Computed values

r2SCAN+rVV10 on rescaled PBEsol geometries run on Co (P6_3/mmc), [-12-10] step on the (10-10) surface, (20-21) vicinal slab, no reconstruction, step height 1 layer, terrace width 7.9 Å, short first interlayer spacing on the terrace, second-lowest-energy step-edge termination (PBEsol), minimum coordination number 6 at Co (remark: this method missed its lab check) finished: formation energy per step-edge period = 631 meV, step formation energy β per unit length = 255.8 meV/Å
r2SCAN+rVV10//rev-vdW-DF2 run on reaction Me-amd* → CH3NC(CH3)NCH2* + H* on Al-terminated NiAl(100), Me-amd: N,N'-dimethylacetamidinate (remark: not checked against measurements) finished: reaction energy for separately adsorbed reactants and products = -0.31 eV
PBEsol ΔSCF on r2SCAN+rVV10 geometries run on hydroxylated β-Ga2O3(010), with 5.8 terminal OH and 5.8 bridging OH per nm², C atom (in C2H5O; bonded to 3 H and C) of the adsorbed product of the step OH* + EtOH → OEt* + H2O, coverage 0.73 per nm² (remark: its lab check passed, but had no case like this; the product may have lower forms) finished: C 1s binding energy (referenced to the vacuum level of the adsorbate-free surface, calibrated to one measured line) = 289.60 eV
r2SCAN run on HfO2 (Pca2_1), point defect Sr_Hf, spin-polarized, total moment 1 μB at charge state -1 and 0 μB at charge state -2 (remark: one charge is never the lowest (negative U)) finished: ΔQ in the one-dimensional configuration coordinate diagram (-1/-2) = 3.10 amu^½ Å, max. atomic displacement, -1/-2 = 0.22 angstrom
ωB97M-V/SMD//B3LYP-D4 run on Si–N bond-breaking reaction between HF and SiF3-N(SiH3)2 (silicon nitride in the cluster approximation) under aqueous conditions, with 1 more explicit water and 1 M etchant, adduct-forming associative path (remark: this method missed its lab check; ωB97M-V's Si-N barriers are far below those from measured etch rates) finished: ΔG‡(25 °C, largest rise from reactants or any earlier minimum) = 59.8 kJ/mol, log10 of the per-bond transition state theory rate in s⁻¹ at 25 °C in 1 M etchant = 2.3, Eyring log(k2/M⁻¹ s⁻¹) per bond at 25 °C and infinite dilution = 2.3
one-shot HSE06 on r2SCAN+rVV10 orbitals and geometries run on isolated slab with 6 metal-atom layers built from bulk P21/c ZrO2 in the (111) orientation, Sr-doped in the first subsurface cation layer, 1 Sr on Zr sites and 1 oxygen vacancy per 49 Å², unpassivated (remark: the same calculation in r2SCAN+rVV10 missed its lab check; includes a lasting rearrangement of the host) finished: Sr segregation energy relative to the central layer of the film, negative for favorable segregation = -1.301 eV per Sr
PBEsol on HSE06 geometries run on GaN, F_i-Li_Ga pair, charge -2, spin 1/2, about Cs symmetry, nucleus: Ga with 4 N at 1.95 to 1.97 Å, 2.66 Å from the atom with the most spin finished: e²qQ/h for ⁶⁹Ga = 6.11 MHz, Voronoi spin population of the atom = 0.002 electrons
rev-vdW-DF2 run on splitting of surface-bound HCHO into surface-bound CH2 and one oxygen adatom on the silicon/titanium-terminated (131) face of C54 TiSi2 (a-axis shortest, c-axis longest) (remark: not checked against measurements) finished: reaction energy for separately adsorbed reactants and products = -1.55 eV
r2SCAN run on amorphous InGaO_x (In/Ga = 1/2), Ga atom (bonded to 4 O; 3.52 Å from the defect) at an O vacancy (charge +2; the missing O was bonded to 2 Ga; nearest metals Ga at 2.2 Å, Ga at 2.7 Å, Ga at 2.9 Å, In at 3.4 Å and In at 3.5 Å) (remark: not checked against measurements; a learned potential made the glass; without the cell's charged background, about 0.2 eV higher per unit of positive charge; with the core hole its sign may differ) finished: ΔEB(Ga 1s, initial state) with respect to the pristine-film Ga average = 0.21 eV, change in the atom's initial-state Ga 1s binding energy on introducing the defect = 0.08 eV
r2SCAN run on polar Pca2₁ HfO2 with anion-site N at 3.12% and charge-compensating O vacancies at 1.56% of the O sites, (111) film at -2% biaxial strain (Hf32O61N2 cell), homogeneous reversal with exchange of polar and spacer layer roles (remark: the same calculation in r2SCAN+rVV10 missed its lab check; real films switch at far lower fields) finished: intrinsic coercive field for forward switching, from the steepest slope of the energy path = 12.0 MV/cm, Ec,int from the path's maximum slope, backward direction = 9.0 MV/cm
r2SCAN run on substitutional P_Si near the interface of SiO2 on a Si3N4 substrate, 0.9 Å deep in the a-SiO2 layer measured from interface 2, bonded to 1 N and 3 O (remark: one site in one model; the same calculation in HSE06 missed its lab check) finished: +1/-1 CTL referenced to the VBM of amorphous Si3N4 = 1.76 eV
r2SCAN run on 4H-SiC, Sc_Si-As_Si pair, hk configuration on Si sites, total magnetic moment 1 μ_B for q = +1 and 0 μ_B for q = 0 (remark: one charge would lose its carrier to a band; such energies were too low in their lab check) finished: classical (Franck-Condon) emission energy for radiative electron capture at charge +1 = 2.32 eV, optical ionization energy (vertical) for hole detrapping from charge +1 = 0.29 eV